DFT results

formula; symmetry; functional; remark; result
cubic Ru2ZnSn; Fm-3m, No. 225; r2SCAN meta-GGA; -; density of states at the Fermi level with spin-orbit coupling 0.86 per eV per atom
tetragonal Cr2MnZn; P4mm, No. 99; r2SCAN meta-GGA; -; "occupation n_3d per Cr atom 5.1; centre of gravity of the occupied Cr 3d states with respect to the Fermi energy -2.50 eV; occupation n_3d per Mn atom 5.6; centre of gravity of the occupied Mn 3d states with respect to the Fermi energy -3.58 eV; occupation n_3d per Zn atom 9.9; centre of gravity of the occupied Zn 3d states with respect to the Fermi energy -7.82 eV"
orthorhombic CsNa5Se3; Cmcm, No. 63; r2SCAN+rVV10 shifted to the HSE06 gap; -; "na(589 nm) 2.07; nb(589 nm) 2.07; index of refraction along c at a wavelength of 589 nm 2.10"
monoclinic Pd2CuAu2; C2/m, No. 12; r2SCAN meta-GGA; -; density of states at the Fermi level with spin-orbit coupling 0.33 per eV per atom
monoclinic Pd8In2Sb; C2/m, No. 12; r2SCAN meta-GGA; -; "magnitude of e²qQ/h at the Sb site 112 MHz; highest pure quadrupole resonance frequency of antimony 33.5 MHz"
monoclinic CsLiPbS2; C2/m, No. 12; r2SCAN+rVV10; -; average electron effective mass 0.51 m0
Na2CdSiO4; I-4; r2SCAN shifted to the HSE06 gap; -; "optical absorption edge at 1 μm⁻¹ (direct transitions only) 4.64 eV; calculated onset–gap separation (E_onset − E_gap) 0.53 eV; optical absorption edge at 10 μm⁻¹ (direct transitions only) 5.25 eV; coefficient of direct absorption for 589 nm light 0.00 per μm; ideal solar cell efficiency for a 0.5 μm thick absorber with direct absorption only 0.0 %"
monoclinic Na3Er2PuS6; C2/m, No. 12; r2SCAN shifted to the HSE06 gap; 4f levels left out; "calculated onset–gap separation (E_onset − E_gap) 0.29 eV; optical absorption edge at 10 μm⁻¹ (direct transitions only) 4.22 eV; coefficient of direct absorption for 589 nm light 0.00 per μm; ideal solar cell efficiency for a 0.5 μm thick absorber with direct absorption only 3.4 %"